| Compound | Space group | Method | Result |
|---|---|---|---|
| Ag6Zn7 | R-3m | r²SCAN | Ag 4d electron count per atom (filled states) 9.9; band center ε_4d − E_F of occupied Ag states -5.03 eV; Zn 3d electron count per atom (filled states) 10; band center ε_3d − E_F of occupied Zn states -7.88 eV |
| AlTi2VO6 | P1, No. 1 | r²SCAN+U | Al 3p electron count per atom (filled states) 0.6; DOS-weighted average of E − E_VBM over occupied Al 3p states -6.84 eV; Ti 3d electron count per atom (filled states) 2.0; DOS-weighted average of E − E_VBM over occupied Ti 3d states -4.54 eV; V 3d electron count per atom (filled states) 3.4; DOS-weighted average of E − E_VBM over occupied V 3d states -1.66 eV |
| Fr4Mg3H10 | Cmce, No. 64 | r²SCAN | H 1s electron count per atom (filled states) 1.7; DOS-weighted average of E − E_VBM over occupied H 1s states -1.37 eV |
| Na2WF6 | P42/mnm, No. 136 | r²SCAN+U | W 5d electron count per atom (filled states) 3.3; DOS-weighted average of E − E_VBM over occupied W 5d states -4.00 eV; F 2p electron count per atom (filled states) 5.6; DOS-weighted average of E − E_VBM over occupied F 2p states -4.98 eV |
| antiperovskite Sc3InB | Pm-3m | r²SCAN | Sc 3d electron count per atom (filled states) 1.7; band center ε_3d − E_F of occupied Sc states -1.15 eV; In 5s electron count per atom (filled states) 1.3; band center ε_5s − E_F of occupied In states -5.07 eV; In 5p electron count per atom (filled states) 2.9; band center ε_5p − E_F of occupied In states -1.04 eV |
| Na3VOS3 | Pnma, No. 62 | r²SCAN | V 3d electron count per atom (filled states) 3.5; DOS-weighted average of E − E_VBM over occupied V 3d states -2.77 eV; O 2p electron count per atom (filled states) 4.8; DOS-weighted average of E − E_VBM over occupied O 2p states -3.47 eV; S 3p electron count per atom (filled states) 4.9; DOS-weighted average of E − E_VBM over occupied S 3p states -1.39 eV |
| Sc6RhPd5 | Cmmm | r²SCAN | Sc 3d electron count per atom (filled states) 1.7; band center ε_3d − E_F of occupied Sc states -2.52 eV; Rh 4d electron count per atom (filled states) 8.5; band center ε_4d − E_F of occupied Rh states -2.80 eV; Pd 4d electron count per atom (filled states) 9.3; band center ε_4d − E_F of occupied Pd states -3.74 eV |
| BiCr2WO8 | Cmmm, No. 65 | r²SCAN+U | Bi 6s electron count per atom (filled states) 1.4; band center ε_6s − E_F of occupied Bi states -8.85 eV; Bi 6p electron count per atom (filled states) 1.1; band center ε_6p − E_F of occupied Bi states -5.57 eV; Cr 3d electron count per atom (filled states) 4.0; band center ε_3d − E_F of occupied Cr states -2.87 eV |
| C5H6ClN3 | P21/c, No. 14 | r²SCAN+rVV10 | C 2p electron count per atom (filled states) 2.6; DOS-weighted average of E − E_VBM over occupied C 2p states -5.55 eV; H 1s electron count per atom (filled states) 0.7; DOS-weighted average of E − E_VBM over occupied H 1s states -5.90 eV; N 2p electron count per atom (filled states) 3.6; DOS-weighted average of E − E_VBM over occupied N 2p states -4.28 eV |
| Rb3TlNp2Te6 | C2/m, No. 12 | r²SCAN+rVV10 | Rb 4p electron count per atom (filled states) 6.0; band center ε_4p − E_F of occupied Rb states -11.25 eV; Tl 6s electron count per atom (filled states) 1.9; band center ε_6s − E_F of occupied Tl states -4.26 eV; Tl 6p electron count per atom (filled states) 1.2; Np 6d electron count per atom (filled states) 2.2 |
| Cs2MoO2S2 | C2/c | r²SCAN+rVV10 | S 3p electron count per atom (filled states) 4.8; DOS-weighted average of E − E_VBM over occupied S 3p states -1.27 eV |
| K3AgMgCl6 | R-3m | r²SCAN+rVV10 | K 3p electron count per atom (filled states) 6.0; DOS-weighted average of E − E_VBM over occupied K 3p states -12.51 eV; Ag 4d electron count per atom (filled states) 9.9; DOS-weighted average of E − E_VBM over occupied Ag 4d states -1.42 eV; Cl 3p electron count per atom (filled states) 5.7; DOS-weighted average of E − E_VBM over occupied Cl 3p states -2.20 eV |
| Sr4Au2N | I4/mmm, No. 139 | r²SCAN | Au 5d electron count per atom (filled states) 9.9; band center ε_5d − E_F of occupied Au states -4.44 eV; N 2p electron count per atom (filled states) 4.9; band center ε_2p − E_F of occupied N states -1.63 eV |
| Ca2Pt3AlSi4 | P-4m2, No. 115 | r²SCAN | Pt 5d electron count per atom (filled states) 9.0; band center ε_5d − E_F of occupied Pt states -4.37 eV; Al 3p electron count per atom (filled states) 2.3; band center ε_3p − E_F of occupied Al states -4.51 eV; Si 3p electron count per atom (filled states) 3.1; band center ε_3p − E_F of occupied Si states -3.82 eV |
| Ta3GeC | Cmcm | r²SCAN | Ta 5d electron count per atom (filled states) 4.0; band center ε_5d − E_F of occupied Ta states -3.34 eV; Ge 4s electron count per atom (filled states) 1.3; band center ε_4s − E_F of occupied Ge states -10.30 eV; Ge 4p electron count per atom (filled states) 3.0; band center ε_4p − E_F of occupied Ge states -4.32 eV |
| AgCdRhF6 | P42nm, No. 102 | r²SCAN | Ag 4d electron count per atom (filled states) 9.9; DOS-weighted average of E − E_VBM over occupied Ag 4d states -1.00 eV; Cd 4d electron count per atom (filled states) 9.9; DOS-weighted average of E − E_VBM over occupied Cd 4d states -7.49 eV; Rh 4d electron count per atom (filled states) 7.1; DOS-weighted average of E − E_VBM over occupied Rh 4d states -1.99 eV |